{"formula": "ordered Mg0.2Zn0.8S", "sg": "R3m", "case": "-3% (0001) biaxial strain", "xc": "PBE+D3", "me* [m_0]": 0.20}
{"formula": "Ga2AlBN4", "sg": "Pm", "xc": "DFT-r2SCAN", "me* [m_0]": 0.31}
{"formula": "In3ScO6", "sg": "R3", "xc": "DFT-PBE", "me* [m_0]": 0.26}
{"formula": "ordered Sn0.125Si0.875C", "sg": "R3m", "case": "+3.6% shear deformation between [0001] and [1-100]", "xc": "GFN1-xTB (tight binding)", "me* [m_0]": 0.90}
{"formula": "ordered WS0.5Se1.5", "case": "atomically thin sheet, ΔL/L0 = +3% along the in-plane direction orthogonal to a shortest lattice vector, other dimensions clamped", "xc": "SCAN", "me* [m_0]": 0.28}
{"formula": "Pb2BiNbO6", "sg": "Amm2", "case": "-3% (010) biaxial strain", "xc": "optB86b-vdW", "me* [m_0]": 0.61}
{"formula": "anatase TiO2", "case": "(100) biaxial strain, ε∥ = -3%, ε⊥ = 0", "measured": "unstrained TiO2 (anatase, I41/amd): electron mass = 1 m_e (approximate)", "xc": "DFT-PBEsol", "me* [m_0]": 0.52}
{"formula": "MoSe2", "case": "atomically thin sheet", "xc": "PBE+SOC", "remark": "doubtful", "me* [m_0]": 0.52}